{"compound": "otherwise H-covered Ge(001)-2×1", "system": "reaction InCl3(g) → InCl2* + Cl* (dissociative adsorption) at the two atoms of one dimer (bare Ge and bare Ge), 2.56 nm² cell", "method": "RPBE//r2SCAN+rVV10", "remark": "r2SCAN+rVV10 missed its lab check on barriers; a higher saddle may lie on the way; no saddle was found", "activation barrier from the start of the path [eV]": 0.09}
{"compound": "anatase TiO2(001) without adsorbates", "system": "etch step CCl4(g) → CCl3 (near the surface, with no covalent bond to it) + Cl (on 1 Ti), with the surface's Ti-O and Ti-O parted, where the CCl3 is held as a cation (CCl4 breaking its C-Cl bond), in-plane supercell area: 1.28 nm2", "method": "HSE06-D3(BJ)//r2SCAN+rVV10", "remark": "not checked against measurements; the saddle may be that of another motion; the surface is metastable, as it has a lower form", "activation energy from the adsorbed state [eV]": 0.84, "TS energy relative to separated reactants [eV]": 0.15, "Ea,rev [eV]": 0.30, "effective activation energy Ea,eff (largest uphill climb from any state to a later one) [eV]": 0.84}
{"compound": "Al2O3(0001) (α phase) with a hydroxylated surface of 5.1 terminal and 5.1 bridging OH per square nanometre", "system": "etch step *Al + *OH + HI(g) → *Al-I + H2O(g) (HI turning OH into H2O), lateral cell size: 1.37 nm²", "method": "RPBE//r2SCAN+rVV10", "remark": "not checked against measurements; a higher saddle may lie on the way; the saddle covers only a later part of the step; the saddle may be that of another motion", "energy barrier measured from the path's initial state [eV]": 0.03, "barrier height relative to the separated reactants [eV]": -0.07, "overall activation barrier including desorption (largest uphill energy difference from any state to a later one) [eV]": 0.09}
{"compound": "beta-Si3N4 (0001) surface, 6.0 NH2/nm² + 6.0 NH/nm²", "system": "reaction Cr(CO)6 → Cr(CO)5* + CO (neutral ligand's displacement), 1.50 nm² simulation cell", "method": "RPBE//r2SCAN+rVV10", "remark": "not checked against measurements", "activation energy from the adsorbed state [eV]": 1.76, "transition state energy with respect to the isolated reactants [eV]": 2.03, "activation energy of the reverse reaction starting from the adsorbed products [eV]": 0.44, "overall barrier height, largest energy difference between any state and a later, higher one, counting desorption [eV]": 2.03}
{"compound": "NH2/OH/NH-terminated a-Si2N2O (1.7, 3.4 and 3.4 groups/nm², respectively)", "system": "etch step (*N)(*O)2Si(NH2) + HF(g) → (*N)(*O)2SiF + NH3(g) (HF replacing NH2), reacting Si: initial d(Si-O) = 1.63, 1.64 Å, d(Si-N) = 1.71, 1.72 Å, 1.71 Å bond broken, 1.18 nm² supercell", "method": "r2SCAN+rVV10", "remark": "this method missed its lab check on barriers; its edge-sharing tetrahedra may be unusually reactive; one patch of a glass that a learned potential made; one site of one small amorphous model; the surface is metastable, as it has a lower form", "activation energy from the adsorbed state [eV]": 0.58, "barrier height relative to the separated reactants [eV]": -0.41, "reverse barrier height measured from the adsorbed product state [eV]": 1.05}
{"compound": "α-cristobalite SiO2(101) with 4.9 single silanols per nm²", "system": "reaction O-SiMe(OMe)2* + O3 → O-Si(OMe)2(OOOMe)* (oxidant's insertion; following O-H* + SiMe(OMe)3 → O-SiMe(OMe)2* + MeOH; the grafted Si is bonded to one O of the surface), 1.63 nm² cell", "method": "rev-vdW-DF2//r2SCAN+rVV10", "remark": "not checked against measurements; a spin crossing wasn't calculated; one determinant describes ozone poorly; other bonds change too", "activation energy from the adsorbed state [eV]": 1.00, "transition state energy with respect to the isolated reactants [eV]": 0.75, "reverse reaction barrier [eV]": 3.28, "maximum uphill energy along the reaction pathway, from any state to any later one [eV]": 1.00}
{"compound": "fluorinated wurtzite ZnO(0001), with 5.6 bridging F per nm²", "system": "etch step *ZnF2 + *O + HF(g) + H2O(g) → *ZnF2-F + *O-H + H2O(g), where F is shared with Zn and Zn (HF splitting its H-F bond over ZnF2 and O, with H2O as the proton's relay), in-plane supercell area: 1.08 nm2", "method": "rev-vdW-DF2//r2SCAN+rVV10", "remark": "not checked against measurements; a higher saddle may lie on the way; the barrier may be largely the molecule's release from another site; the polar slab has an unscreened field", "activation energy from the adsorbed state [eV]": 1.25, "TS energy relative to separated reactants [eV]": -0.65}
{"compound": "hydroxylated rutile SnO2(110) with 4.7 terminal and 4.7 bridging OH groups per nm²", "system": "reaction OH* + HCOOH → O2CH* + H2O (surface group's replacement), 1.29 nm² simulation cell", "method": "RPBE//r2SCAN+rVV10", "remark": "not checked against measurements; sensitive to the slab's thickness", "activation energy from the adsorbed state [eV]": 1.38, "transition state energy with respect to the isolated reactants [eV]": 1.20, "activation energy of the reverse reaction starting from the adsorbed products [eV]": 1.38}
{"compound": "AlN(10-10) surface terminated by one NH2 per top-layer Al and one H per top-layer N", "system": "reaction N-AlCl2* + N2H4 → N-AlCl(NHNH2)* + HCl (co-reactant's ligand exchange; following N-H* + AlCl3 → N-AlCl2* + HCl; the grafted Al is bonded to one N and two NH2 of the surface), 0.93 nm² simulation cell", "method": "ωB97M-V//r2SCAN+rVV10", "remark": "r2SCAN+rVV10 missed its lab check on barriers; a higher saddle may lie on the way", "activation energy (largest minimum-to-saddle rise) [eV]": 1.04, "transition state energy with respect to the isolated reactants [eV]": 0.38}
{"compound": "(001)-oriented silicon with a clean 2×1 surface", "system": "reaction GeH3SiH3(g) → GeH2SiH3* + H* (dissociative adsorption) at neighbouring atoms of two dimers in one row (bare Si and bare Si), computational cell spanning 2.36 nm^2", "method": "r2SCAN+rVV10", "remark": "this method missed its lab check on barriers", "activation energy from the adsorbed state [eV]": 0.24, "ETS relative to the separated reactants [eV]": -0.50, "reverse barrier height [eV]": 1.87, "maximum cumulative rise in energy from any state to a later one on the reaction profile, net of any dips [eV]": 0.24}
{"compound": "bare W(110)", "system": "reaction SiH3(NiPr2) → SiH3* + NiPr2* (dissociative adsorption), 1.13 nm² cell", "method": "rev-vdW-DF2//r2SCAN+rVV10", "remark": "r2SCAN+rVV10 missed its lab check on barriers", "activation energy from the adsorbed state [eV]": 0.52, "transition state energy with respect to the isolated reactants [eV]": -2.61, "reverse reaction barrier [eV]": 0.23}
{"compound": "a-La2Hf2O7", "system": "reaction La-O + NH3 → La-NH2 + H-O of one molecule with one La-O bond, at a single 2.41 Å bond chosen to give a low transition state and a low product, with the attacked La bonded to 6 O and the departing O bonded to 1 Hf and 2 La at 86° and 117° to the bond", "method": "r2SCAN+rVV10", "remark": "barely checked against measurements; a learned potential made the glass; other bonds change too; probably about 0.2 eV too low, to judge by coupled cluster on molecules; the search is unsure in glasses with a metal; next to no barrier is left with zero-point energy", "transition-state energy above the molecule's lowest state beside the bond [eV]": 0.15}